a single Ir adatom on two layers of pseudomorphic Rh on Ir(111) by transition-state theory on r2SCAN+rVV10 with PBEsol's prefactor (remark: not checked against measurements; the program warned about an electronic state; functionals disagree on its spin; the slab's magnetism may be an artefact; the added element's arrangement is assumed) → jump rate per path along the easiest diffusion direction at 25 °C 3.3e+07 s⁻¹, jump rate per path along the easiest diffusion direction at 100 °C 3.2e+08 s⁻¹, jump rate per path along the easiest diffusion direction at 250 °C 4.2e+09 s⁻¹, jump rate per path along the easiest diffusion direction at 400 °C 1.8e+10 s⁻¹
a single Ru adatom on Ta(100) by transition-state theory on RPBE with r2SCAN+rVV10's prefactor (remark: the same calculation in r2SCAN+rVV10 missed its lab check on barriers) → jump rate per path along the easiest diffusion direction at 25 °C 8.1e-20 s⁻¹, jump rate per path along the easiest diffusion direction at 100 °C 1.8e-13 s⁻¹, jump rate per path along the easiest diffusion direction at 250 °C 3.1e-06 s⁻¹, jump rate per path along the easiest diffusion direction at 400 °C 0.032 s⁻¹
a single Rh adatom on Mo(100) by transition-state theory on RPBE with PBEsol's prefactor (remark: the same calculation in r2SCAN+rVV10 missed its lab check on barriers) → jump rate per path along the easiest diffusion direction at 25 °C 0.36 s⁻¹, jump rate per path along the easiest diffusion direction at 100 °C 130 s⁻¹, jump rate per path along the easiest diffusion direction at 250 °C 120000 s⁻¹, jump rate per path along the easiest diffusion direction at 400 °C 4.9e+06 s⁻¹
single Cu adatom on Au-substituted Ru(0001) (Au in 1/4 of the top layer) by transition-state theory on r2SCAN+rVV10 (remark: not checked against measurements; the slab's magnetism may be an artefact; the added element's arrangement is assumed) → jump rate per path along the easiest diffusion direction at 25 °C 1.6e+06 s⁻¹, jump rate per path along the easiest diffusion direction at 100 °C 2.7e+07 s⁻¹, jump rate per path along the easiest diffusion direction at 250 °C 6.5e+08 s⁻¹, jump rate per path along the easiest diffusion direction at 400 °C 3.8e+09 s⁻¹
single Zr adatom on the Ni(111) surface by transition-state theory on r2SCAN+rVV10 with RPBE's prefactor (remark: this method missed its lab check on barriers) → jump rate per path along the easiest diffusion direction at 25 °C 2.1e+10 s⁻¹, jump rate per path along the easiest diffusion direction at 100 °C 5.4e+10 s⁻¹
single Ag adatom on the Cu(100) surface by transition-state theory on PBEsol with r2SCAN+rVV10's prefactor (remark: the same calculation in r2SCAN+rVV10 missed its lab check on barriers) → jump rate per path along the easiest diffusion direction at 25 °C 44000 s⁻¹, jump rate per path along the easiest diffusion direction at 100 °C 1.6e+06 s⁻¹, jump rate per path along the easiest diffusion direction at 250 °C 9.2e+07 s⁻¹, jump rate per path along the easiest diffusion direction at 400 °C 8.8e+08 s⁻¹
Zn_1 on clean GaN(10-10) by transition-state theory on rev-vdW-DF2 with r2SCAN+rVV10's prefactor (remark: the same calculation in r2SCAN+rVV10 missed its lab check on barriers) → jump rate per path along the easiest diffusion direction at 25 °C 130000 s⁻¹, jump rate per path along the easiest diffusion direction at 100 °C 5.2e+06 s⁻¹, jump rate per path along the easiest diffusion direction at 250 °C 3.6e+08 s⁻¹, jump rate per path along the easiest diffusion direction at 400 °C 3.8e+09 s⁻¹
a single Mo adatom on one layer of pseudomorphic Ag on Pt(111) by transition-state theory on r2SCAN+rVV10 with PBEsol's prefactor (remark: not checked against measurements; the slab's magnetism may be an artefact; the added element's arrangement is assumed; only a scale, as the barrier is under 3 kT) → jump rate per path along the easiest diffusion direction at 25 °C 3.2e+11 s⁻¹, jump rate per path along the easiest diffusion direction at 100 °C 4.3e+11 s⁻¹, jump rate per path along the easiest diffusion direction at 250 °C 5.9e+11 s⁻¹, jump rate per path along the easiest diffusion direction at 400 °C 7.1e+11 s⁻¹
single Au adatom on Au(111) at −3% biaxial strain by transition-state theory on RPBE with r2SCAN+rVV10's prefactor (remark: not checked against measurements; only a scale, as the barrier is under 3 kT) → jump rate per path along the easiest diffusion direction at 25 °C 1.2e+11 s⁻¹, jump rate per path along the easiest diffusion direction at 100 °C 1.9e+11 s⁻¹, jump rate per path along the easiest diffusion direction at 250 °C 3.2e+11 s⁻¹, jump rate per path along the easiest diffusion direction at 400 °C 4.3e+11 s⁻¹
single C adatom on the W(100) surface by transition-state theory on PBEsol with r2SCAN+rVV10's prefactor (remark: the same calculation in r2SCAN+rVV10 missed its lab check on barriers) → jump rate per path along the easiest diffusion direction at 25 °C 7.3e-19 s⁻¹, jump rate per path along the easiest diffusion direction at 100 °C 1.4e-12 s⁻¹, jump rate per path along the easiest diffusion direction at 250 °C 1.9e-05 s⁻¹, jump rate per path along the easiest diffusion direction at 400 °C 0.18 s⁻¹
isolated Ru adatom on Ti(0001) under 3% biaxial compressive strain by transition-state theory on PBEsol (remark: not checked against measurements; probably depends on the cell's size; the clean slab's structure differs between functionals) → jump rate per path along the easiest diffusion direction at 25 °C 2.2e+06 s⁻¹, jump rate per path along the easiest diffusion direction at 100 °C 3.6e+07 s⁻¹, jump rate per path along the easiest diffusion direction at 250 °C 8.6e+08 s⁻¹, jump rate per path along the easiest diffusion direction at 400 °C 5e+09 s⁻¹
single Mo adatom on Ru-substituted Co(0001) (Ru in 1/4 of the top layer) by transition-state theory on RPBE (remark: not checked against measurements; the added element's arrangement is assumed) → jump rate per path along the easiest diffusion direction at 25 °C 4.5e+06 s⁻¹, jump rate per path along the easiest diffusion direction at 100 °C 6.6e+07 s⁻¹, jump rate per path along the easiest diffusion direction at 250 °C 1.4e+09 s⁻¹, jump rate per path along the easiest diffusion direction at 400 °C 7.7e+09 s⁻¹